interstitial O near the interface of amorphous SiO2 on amorphous InGaZnO4, 5.1 Å into the amorphous InGaZnO4 from interface 1, bonded to 1 O at charge +2, bonded to 1 Ga + 1 In + 1 Zn at charge 0 / HSE06 (remark: one site in one model; a metastable level; includes a wider rearrangement of the stack; the defect moves or rebonds away from this site; its depth differs with its charge; this method missed its lab check; includes rebonding) / vertical level above valence band of amorphous InGaZnO4 (charge 0 to +1) -0.10 eV / relaxation energy after the vertical transition (charge 0 to +1) 1.55 eV / mass-weighted displacement ΔQ between the charge states (+1/0) 27.7 amu^½ Å